We ran DFT-r2SCAN on one N atom replacing one O atom in a-InGaZnO4 at a reduced density of 5.53 g/cm³ (at an O site originally bonded to Ga at 1.81 Å, Ga at 1.90 Å, In at 2.14 Å) (remark: a learned potential made the glass; not checked against measurements, and a related check on crystals missed; a single hole may be bound too weakly; one site in one model) and found that its correlation energy U is 1.09 eV.

We ran PBE0-D3(BJ)//ωB97X-D3(BJ) on the gas-phase dissociation AcOnBu → CH3C(O)OCH2 + nPr (parent molecule: butyl acetate) (remark: not checked against measurements; a structure keeps a stray imaginary mode) and found that its BDE(0 K) is 3.59 eV.

When a free-standing 1.2 nm thick (111) film of Co in Fm-3m (6 atomic layers) is calculated with RPBE on rescaled PBEsol geometries, the Fermi-level DOS per atom is 0.817 states/(eV atom).

We ran PBEsol on r2SCAN+rVV10 geometries on a freestanding (-111)-oriented monoclinic ZrO2 (P21/c) thin film with a thickness of 8 cation layers (with 4 × (O replaced by 2 F) on each face per 44 Å² cell) (remark: not checked against measurements) and found that its specific surface energy (mean of both faces, relative to the crystal and free HF and H2O at 0 K) is -1.0 J/m^2, its energy above the monoclinic bulk (space group P21/c), with HF and H2O referenced to the free molecules at 0 K is -177.5 meV per cation, its formation energy of the F-substituted slab from the clean slab and HF with loss of H2O, per O replaced by 2 F (negative if favourable) is -1.458 eV and its magnitude of the vacuum-level step across the film is 0.00 eV.

We ran rev-vdW-DF2 with HSE06 band edges on a substitutional Co impurity at the In site in ordered In0.75Al0.25As in #215 (an ordered alloy, with the pure elements as reservoirs) (remark: not checked against measurements) and found that its formation energy with the Fermi level at midgap is 1.68 eV and its energetically most favorable charge state, Fermi level halfway between VBM and CBM is -1 e.

When planar-constrained hexagonal h-GaN with 8.33% of the cations replaced by Gd (clamped to the wurtzite phase's (0001) plane at -2% biaxial strain, one quasi-random Ga44Gd4N48 cell) is calculated with DFT-PBEsol (remark: not checked against measurements), the lattice constant a is 3.174 Å and the cell parameter c is 5.668 Å.

When Ga on W's site in 2H-WSe2 in P63/mmc is calculated with DFT-HSE06 (remark: not checked against measurements), the q_max (stable charge states) is 0.00 e and the minimum stable charge state is -2 e.

When a V atom (bonded to O and 3 Cl, and to O of the surface) of intact adsorbed VOCl3 on (101)-oriented α-cristobalite SiO2 with a single-silanol surface concentration of 4.9 × 10¹⁴ cm⁻² (coverage 0.61 per nm²) is calculated with HSE06 ΔSCF on r2SCAN+rVV10 geometries (remark: its lab check passed, but had no case like this; its calibration, in a metal, may not carry over; less sure, as electrons probably drifted into a level that the hole pulls down; less sure for a transition metal in a compound), the V 2p3/2 XPS binding energy referred to the vacuum level of the surface before adsorption and calibrated to a single measured peak is 523.69 eV.

We ran r2SCAN+rVV10 on one H2O molecule in non-crystalline Si2N2O (at one cell's bottleneck, in a ring of 7 Si, 5 N and 2 O atoms, centred 1.89 Å from the nearest atom of the undisturbed glass, closest contact H to O 1.29 Å, at the transition state) (remark: a learned potential made the glass; for the intact gas, which may also react with the glass) and found that its atoms-in-molecules (AIM) net molecular charge is -0.16 e, its internuclear distance of the longest bond in the molecule is 1.030 Å, its displacement of the most displaced atom of the amorphous host is 0.48 Å and its deformation energy of the glass is 2.59 eV.

We ran BEEF-vdW on rescaled rev-vdW-DF2 geometries on subsurface interstitial F under the Al(111) surface (2.0 F atoms/nm², most stable site up to 2.15 Å deep) (remark: the same calculation in rev-vdW-DF2 missed its lab check on pure metals; reference state: has an imaginary mode, so a lower structure may lie near) and found that its relative energy vs. surface F is 1.73 eV.

We ran DFT-r2SCAN on an O atom (neighbours Zn at 1.99 Å (which has 4 O), In at 2.10 Å (5 O), In at 2.17 Å (6 O), In at 2.18 Å (5 O); 2.84 Å from the defect) at an O vacancy (charge +1; the missing O was bonded to 2 In and 1 Zn; nearest metals In at 2.0 Å, In at 2.1 Å, Zn at 2.3 Å, Zn at 2.9 Å and Ga at 3.6 Å) in amorphous oxide with a metal composition of In:Ga:Zn = 2:1:2 (remark: a learned potential made the glass; it may ionize in a larger cell; this form is never the stable one in HSE06) and found that its atomic s spin population ρ_s in the PAW sphere is 0.007 electrons and its n_p↑ − n_p↓ within the atomic PAW sphere is 0.035 electrons.

When Cl substituting for Co at the coincidence interface of Si-terminated CoSi2(111) with N-terminated wurtzite AlN(000-1) (one solute atom per 1.10 nm², matched at 9:13 surface cells, rotated by 13.9°, AlN strained by 0.7% and 0.7%) is calculated with DFT-r2SCAN (remark: not checked against measurements; an idealized interface, with no sites tried inside the AlN), the min E_seg vs. substitutional solute in bulk CoSi2 (E_seg < 0: segregation favored) is -1.81 eV.